{"formula": "polar orthorhombic (Pca21) Hf0.5Zr0.5O2 with Ge on 6.25% of the cation sites and uncompensated vacancies on 3.12% of the O sites", "case": "stress-free, one quasi-random Hf15Zr15Ge2O62 cell, single domain, axis 1 the long one and 3 along the polarization as counted from fluorite", "xc": "r2SCAN", "remark": "not checked against measurements; functionals disagree widely", "piezoelectric constant d33 [pm/V]": -2.5, "piezoelectric constant d33,f of a clamped film (along c) [pm/V]": -4.48}
{"formula": "Ca and Zr co-doped wurtzite Al₀.₇₅Sc₀.₂₅N (4.17% and 4.17% of cation sites, respectively)", "case": "σ = 0, monodomain, single SQS configuration, Al₃₂Sc₁₂Zr₂Ca₂N₄₈", "xc": "HSE06", "remark": "the same calculation in r2SCAN+rVV10 missed its lab check", "piezoelectric constant d33 [pm/V]": 18.2, "piezoelectric constant d31 [pm/V]": -6.8, "piezoelectric constant d15 [pm/V]": -3.0, "piezoelectric constant d33,f of a clamped film (along c) [pm/V]": 10.36}
{"formula": "Be and Si co-doped wurtzite GaN (25% and 25% of cation sites, respectively)", "case": "σ = 0, monodomain, single SQS configuration, Ga₂₄Be₁₂Si₁₂N₄₈", "xc": "r2SCAN", "remark": "the same calculation in r2SCAN+rVV10 missed its lab check", "piezoelectric constant d33 [pm/V]": 1.4, "piezoelectric constant d31 [pm/V]": -0.6, "piezoelectric constant d15 [pm/V]": -1.0, "piezoelectric constant d33,f of a clamped film (along c) [pm/V]": 1.09}
{"formula": "polar Pca2₁ HfO₂ with cation-site fractions of 6.25% Si and 6.25% Ce", "case": "unstressed, one Hf₂₈Si₂Ce₂O₆₄ special quasi-random structure, single-domain, long axis labelled 1, positive 3 along the polarization relative to the fluorite parent phase", "xc": "LDA", "remark": "not checked against measurements", "piezoelectric constant d33 [pm/V]": -4.0, "piezoelectric constant d31 [pm/V]": -1.1, "piezoelectric constant d32 [pm/V]": -3.1, "piezoelectric constant d15 [pm/V]": -1.1, "piezoelectric constant d24 [pm/V]": 12.2, "piezoelectric constant d33,f of a clamped film (along c) [pm/V]": -5.37}
{"formula": "GaN (wurtzite), Gd content 4.17% of cation sites", "case": "σ = 0, monodomain, single SQS configuration, Ga₄₆Gd₂N₄₈", "xc": "HSE06", "remark": "the same calculation in r2SCAN+rVV10 missed its lab check", "piezoelectric constant d33 [pm/V]": 3.2, "piezoelectric constant d31 [pm/V]": -1.6, "piezoelectric constant d15 [pm/V]": -3.3, "piezoelectric constant d33,f of a clamped film (along c) [pm/V]": 2.34}
{"formula": "Mg and Nb co-doped wurtzite GaN (16.7% and 8.33% of cation sites, respectively)", "case": "σ = 0, monodomain, single SQS configuration, Ga₃₆Mg₈Nb₄N₄₈", "xc": "r2SCAN+rVV10", "remark": "this method missed its lab check", "piezoelectric constant d33 [pm/V]": 4.9, "piezoelectric constant d31 [pm/V]": -2.1, "piezoelectric constant d15 [pm/V]": -3.3, "piezoelectric constant d33,f of a clamped film (along c) [pm/V]": 3.48}
{"formula": "Mg and V co-doped wurtzite AlN (4.17% and 2.08% of cation sites, respectively)", "case": "σ = 0, monodomain, single SQS configuration, Al₄₅Mg₂VN₄₈", "xc": "r2SCAN+rVV10", "remark": "this method missed its lab check", "piezoelectric constant d33 [pm/V]": 5.7, "piezoelectric constant d31 [pm/V]": -2.3, "piezoelectric constant d15 [pm/V]": -2.5, "piezoelectric constant d33,f of a clamped film (along c) [pm/V]": 4.32}
{"formula": "Be and Hf co-doped wurtzite AlN (12.5% and 12.5% of cation sites, respectively)", "case": "σ = 0, monodomain, single SQS configuration, Al₃₆Be₆Hf₆N₄₈", "xc": "r2SCAN", "remark": "the same calculation in r2SCAN+rVV10 missed its lab check", "piezoelectric constant d33 [pm/V]": 12.0, "piezoelectric constant d31 [pm/V]": -4.6, "piezoelectric constant d15 [pm/V]": -1.6, "piezoelectric constant d33,f of a clamped film (along c) [pm/V]": 7.93}
{"formula": "ZrO₂ (Pca2₁) doped with Ce at 6.25% of the cation sublattice", "case": "unstressed, one Zr₃₀Ce₂O₆₄ special quasi-random structure, single-domain, long axis labelled 1, positive 3 along the polarization relative to the fluorite parent phase", "xc": "HSE06", "remark": "not checked against measurements", "piezoelectric constant d33 [pm/V]": -1.8, "piezoelectric constant d31 [pm/V]": -4.3, "piezoelectric constant d32 [pm/V]": -2.5, "piezoelectric constant d15 [pm/V]": -3.9, "piezoelectric constant d24 [pm/V]": 7.5, "piezoelectric constant d33,f of a clamped film (along c) [pm/V]": -3.79}
{"formula": "Sn-doped polar orthorhombic (Pca2_1) ZrO₂ with Sn on 6.25% of the cation sites and uncompensated vacancies on 3.12% of the O sites", "case": "unstressed, one Zr₃₀Sn₂O₆₂ special quasi-random structure, single-domain, long axis labelled 1, positive 3 along the polarization relative to the fluorite parent phase", "xc": "HSE06", "remark": "not checked against measurements", "piezoelectric constant d33 [pm/V]": -0.6, "piezoelectric constant d31 [pm/V]": -5.2, "piezoelectric constant d32 [pm/V]": -3.5, "piezoelectric constant d15 [pm/V]": -6.0, "piezoelectric constant d24 [pm/V]": 7.6, "piezoelectric constant d33,f of a clamped film (along c) [pm/V]": -2.95}
{"formula": "Sr and Si co-doped wurtzite GaN (4.17% and 4.17% of cation sites, respectively)", "case": "σ = 0, monodomain, single SQS configuration, Ga₄₄Sr₂Si₂N₄₈", "xc": "PBEsol", "remark": "the same calculation in r2SCAN+rVV10 missed its lab check", "piezoelectric constant d33 [pm/V]": 2.9, "piezoelectric constant d31 [pm/V]": -1.5, "piezoelectric constant d15 [pm/V]": -3.8, "piezoelectric constant d33,f of a clamped film (along c) [pm/V]": 2.09}
{"formula": "polar Pca2₁ HfO₂ with cation-site fractions of 12.5% La and 12.5% Nb", "case": "unstressed, one Hf₂₄La₄Nb₄O₆₄ special quasi-random structure, single-domain, long axis labelled 1, positive 3 along the polarization relative to the fluorite parent phase", "xc": "r2SCAN+rVV10", "remark": "not checked against measurements", "piezoelectric constant d33 [pm/V]": -8.4, "piezoelectric constant d31 [pm/V]": -11.6, "piezoelectric constant d32 [pm/V]": 1.0, "piezoelectric constant d15 [pm/V]": -5.2, "piezoelectric constant d24 [pm/V]": 11.0, "piezoelectric constant d33,f of a clamped film (along c) [pm/V]": -10.23}
{"formula": "AlN (wurtzite), Sb content 16.7% of cation sites", "case": "σ = 0, monodomain, single SQS configuration, Al₄₀Sb₈N₄₈", "xc": "HSE06", "remark": "the same calculation in r2SCAN+rVV10 missed its lab check", "piezoelectric constant d33 [pm/V]": 3.7, "piezoelectric constant d31 [pm/V]": -1.0, "piezoelectric constant d15 [pm/V]": -1.3, "piezoelectric constant d33,f of a clamped film (along c) [pm/V]": 3.11}
{"formula": "Al₀.₆₇Sc₀.₃₃N (wurtzite), Ga content 50% of cation sites", "case": "σ = 0, monodomain, single SQS configuration, Ga₂₄Sc₁₆Al₈N₄₈", "xc": "HSE06", "remark": "the same calculation in r2SCAN+rVV10 missed its lab check", "piezoelectric constant d33 [pm/V]": 12.9, "piezoelectric constant d31 [pm/V]": -5.0, "piezoelectric constant d15 [pm/V]": -2.8, "piezoelectric constant d33,f of a clamped film (along c) [pm/V]": 7.68}
{"formula": "Ga₀.₇₅Sc₀.₂₅N (wurtzite), In content 2.08% of cation sites", "case": "σ = 0, monodomain, single SQS configuration, Ga₃₅Sc₁₂InN₄₈", "xc": "r2SCAN", "remark": "the same calculation in r2SCAN+rVV10 missed its lab check", "piezoelectric constant d33 [pm/V]": 8.2, "piezoelectric constant d31 [pm/V]": -3.3, "piezoelectric constant d15 [pm/V]": -3.2, "piezoelectric constant d33,f of a clamped film (along c) [pm/V]": 5.31}
{"formula": "AlN (wurtzite), Er content 16.7% of cation sites", "case": "σ = 0, monodomain, single SQS configuration, Al₄₀Er₈N₄₈", "xc": "r2SCAN", "remark": "the same calculation in r2SCAN+rVV10 missed its lab check", "piezoelectric constant d33 [pm/V]": 9.0, "piezoelectric constant d31 [pm/V]": -3.8, "piezoelectric constant d15 [pm/V]": -3.4, "piezoelectric constant d33,f of a clamped film (along c) [pm/V]": 5.94}
{"formula": "B and Y co-doped wurtzite AlN (12.5% and 12.5% of cation sites, respectively)", "case": "σ = 0, monodomain, single SQS configuration, Al₃₆B₆Y₆N₄₈", "xc": "HSE06", "remark": "the same calculation in r2SCAN+rVV10 missed its lab check", "piezoelectric constant d33 [pm/V]": 9.8, "piezoelectric constant d31 [pm/V]": -4.3, "piezoelectric constant d15 [pm/V]": -4.8, "piezoelectric constant d33,f of a clamped film (along c) [pm/V]": 6.04}
{"formula": "ZrO₂ (Pca2₁) doped with Ce at 3.12% of the cation sublattice", "case": "unstressed, one Zr₃₁CeO₆₄ special quasi-random structure, single-domain, long axis labelled 1, positive 3 along the polarization relative to the fluorite parent phase", "xc": "r2SCAN+rVV10", "remark": "not checked against measurements", "piezoelectric constant d33 [pm/V]": -2.9, "piezoelectric constant d31 [pm/V]": -2.3, "piezoelectric constant d32 [pm/V]": -3.1, "piezoelectric constant d15 [pm/V]": -2.7, "piezoelectric constant d24 [pm/V]": 8.4, "piezoelectric constant d33,f of a clamped film (along c) [pm/V]": -4.69}
{"formula": "charge-compensated wurtzite AlN with 2.08% of the cation sites and 2.08% of the N sites vacant", "case": "Al₄₇N₄₇ supercell, zero stress, monodomain", "xc": "PBEsol", "piezoelectric constant d33 [pm/V]": 7.0, "piezoelectric constant d31 [pm/V]": -2.8, "piezoelectric constant d15 [pm/V]": -3.2, "piezoelectric constant d33,f of a clamped film (along c) [pm/V]": 5.20}
{"formula": "polar orthorhombic (Pca21) ZrO2 with Nb on 3.12% of the cation sites and N on 1.56% of the anion sites", "case": "stress-free, one quasi-random Zr31NbO63N cell, single domain, axis 1 the long one and 3 along the polarization as counted from fluorite", "xc": "PBEsol", "remark": "not checked against measurements", "piezoelectric constant d33 [pm/V]": -2.2, "piezoelectric constant d31 [pm/V]": -2.8, "piezoelectric constant d32 [pm/V]": -3.2, "piezoelectric constant d15 [pm/V]": -3.6, "piezoelectric constant d24 [pm/V]": 10.1, "piezoelectric constant d33,f of a clamped film (along c) [pm/V]": -4.19}
{"formula": "polar orthorhombic (Pca21) HfO2 with Cd on 3.12% of the cation sites and compensating vacancies on 1.56% of the O sites", "case": "stress-free, one quasi-random Hf31CdO63 cell, single domain, axis 1 the long one and 3 along the polarization as counted from fluorite", "xc": "r2SCAN+rVV10", "remark": "not checked against measurements", "piezoelectric constant d33 [pm/V]": -1.8, "piezoelectric constant d31 [pm/V]": -2.1, "piezoelectric constant d32 [pm/V]": -2.2, "piezoelectric constant d15 [pm/V]": -2.0, "piezoelectric constant d24 [pm/V]": 6.4, "piezoelectric constant d33,f of a clamped film (along c) [pm/V]": -3.18}
{"formula": "polar Pca2₁ Hf₀.₅Zr₀.₅O₂ with cation-site fractions of 3.12% Ge and 3.12% Ti", "case": "unstressed, one Hf₁₅Zr₁₅GeTiO₆₄ special quasi-random structure, single-domain, long axis labelled 1, positive 3 along the polarization relative to the fluorite parent phase", "xc": "PBEsol", "remark": "not checked against measurements", "piezoelectric constant d33 [pm/V]": -2.4, "piezoelectric constant d31 [pm/V]": -6.2, "piezoelectric constant d32 [pm/V]": -2.5, "piezoelectric constant d15 [pm/V]": -6.3, "piezoelectric constant d24 [pm/V]": 10.4, "piezoelectric constant d33,f of a clamped film (along c) [pm/V]": -4.76}
{"formula": "Y,Gd-codoped polar orthorhombic (Pca2_1) Hf₀.₅Zr₀.₅O₂ with Y on 3.12% and Gd on 3.12% of the cation sites and compensating vacancies on 1.56% of the O sites", "case": "unstressed, one Hf₁₅Zr₁₅YGdO₆₃ special quasi-random structure, single-domain, long axis labelled 1, positive 3 along the polarization relative to the fluorite parent phase", "xc": "r2SCAN+rVV10", "remark": "not checked against measurements", "piezoelectric constant d33 [pm/V]": -2.6, "piezoelectric constant d31 [pm/V]": -1.7, "piezoelectric constant d32 [pm/V]": -2.8, "piezoelectric constant d15 [pm/V]": -2.3, "piezoelectric constant d24 [pm/V]": 7.3, "piezoelectric constant d33,f of a clamped film (along c) [pm/V]": -4.05}
{"formula": "wurtzite AlN with Lu on 41.7% of the cation sites", "case": "stress-free, one quasi-random Al28Lu20N48 cell, single domain", "xc": "r2SCAN+rVV10", "remark": "this method missed its lab check", "piezoelectric constant d33 [pm/V]": 24.6, "piezoelectric constant d31 [pm/V]": -9.9, "piezoelectric constant d15 [pm/V]": -3.4, "piezoelectric constant d33,f of a clamped film (along c) [pm/V]": 11.64}
{"formula": "AlN (wurtzite), Nd content 4.17% of cation sites", "case": "σ = 0, monodomain, single SQS configuration, Al₄₆Nd₂N₄₈", "xc": "r2SCAN+rVV10", "remark": "this method missed its lab check", "piezoelectric constant d33 [pm/V]": 5.6, "piezoelectric constant d31 [pm/V]": -2.3, "piezoelectric constant d15 [pm/V]": -3.4, "piezoelectric constant d33,f of a clamped film (along c) [pm/V]": 4.21}
{"formula": "charge-compensated wurtzite Al₀.₇₅Sc₀.₂₅N with 2.08% of the cation sites and 2.08% of the N sites vacant", "case": "σ = 0, monodomain, single SQS configuration, Al₃₅Sc₁₂N₄₇", "xc": "r2SCAN", "piezoelectric constant d33 [pm/V]": 17.6, "piezoelectric constant d31 [pm/V]": -5.8, "piezoelectric constant d15 [pm/V]": -2.0, "piezoelectric constant d33,f of a clamped film (along c) [pm/V]": 11.34}
{"formula": "polar orthorhombic (Pca21) HfO₂ with Y on 12.5% of the cation sites and compensating vacancies on 3.12% of the O sites", "case": "unstressed, one Hf₂₈Y₄O₆₂ special quasi-random structure, single-domain, long axis labelled 1, positive 3 along the polarization relative to the fluorite parent phase", "xc": "LDA", "remark": "not checked against measurements", "piezoelectric constant d33 [pm/V]": -1.8, "piezoelectric constant d31 [pm/V]": 3.6, "piezoelectric constant d32 [pm/V]": -3.3, "piezoelectric constant d15 [pm/V]": 5.7, "piezoelectric constant d24 [pm/V]": 10.8, "piezoelectric constant d33,f of a clamped film (along c) [pm/V]": -1.76}
{"formula": "w-AlN:(Mg,O) with Mg substituting 4.17% of cations and O substituting 4.17% of anions", "case": "σ = 0, monodomain, single SQS configuration, Al₄₆Mg₂N₄₆O₂", "xc": "PBEsol", "remark": "the same calculation in r2SCAN+rVV10 missed its lab check", "piezoelectric constant d33 [pm/V]": 6.6, "piezoelectric constant d31 [pm/V]": -2.7, "piezoelectric constant d15 [pm/V]": -3.2, "piezoelectric constant d33,f of a clamped film (along c) [pm/V]": 4.87}
{"formula": "Be and Ge co-doped wurtzite AlN (16.7% and 16.7% of cation sites, respectively)", "case": "σ = 0, monodomain, single SQS configuration, Al₃₂Be₈Ge₈N₄₈", "xc": "r2SCAN", "remark": "the same calculation in r2SCAN+rVV10 missed its lab check", "piezoelectric constant d33 [pm/V]": 3.6, "piezoelectric constant d31 [pm/V]": -1.4, "piezoelectric constant d15 [pm/V]": -1.7, "piezoelectric constant d33,f of a clamped film (along c) [pm/V]": 2.84}
{"formula": "polar orthorhombic (Pca21) HfO2 with Al on 6.25% of the cation sites and V on 6.25% of the cation sites", "case": "stress-free, one quasi-random Hf28Al2V2O64 cell, single domain, axis 1 the long one and 3 along the polarization as counted from fluorite", "xc": "PBEsol", "remark": "not checked against measurements; uncertain, as one strain is very soft", "piezoelectric constant d33 [pm/V]": -2.8, "piezoelectric constant d31 [pm/V]": -8.7, "piezoelectric constant d32 [pm/V]": -0.5, "piezoelectric constant d15 [pm/V]": -15.0, "piezoelectric constant d24 [pm/V]": 10.6}
{"formula": "polar orthorhombic (Pca21) ZrO₂ with Sr on 3.12% of the cation sites and compensating vacancies on 1.56% of the O sites", "case": "unstressed, one Zr₃₁SrO₆₃ special quasi-random structure, single-domain, long axis labelled 1, positive 3 along the polarization relative to the fluorite parent phase", "xc": "PBEsol", "remark": "not checked against measurements", "piezoelectric constant d33 [pm/V]": -2.5, "piezoelectric constant d31 [pm/V]": -1.7, "piezoelectric constant d32 [pm/V]": -3.8, "piezoelectric constant d15 [pm/V]": -3.2, "piezoelectric constant d24 [pm/V]": 8.9, "piezoelectric constant d33,f of a clamped film (along c) [pm/V]": -4.27}
{"formula": "wurtzite AlN with Ca on 12.5% of the cation sites and Ti on 12.5% of the cation sites", "case": "stress-free, one quasi-random Al36Ca6Ti6N48 cell, single domain", "xc": "r2SCAN", "remark": "the same calculation in r2SCAN+rVV10 missed its lab check", "piezoelectric constant d33 [pm/V]": 8.9, "piezoelectric constant d31 [pm/V]": -3.4, "piezoelectric constant d15 [pm/V]": -2.8, "piezoelectric constant d33,f of a clamped film (along c) [pm/V]": 6.07}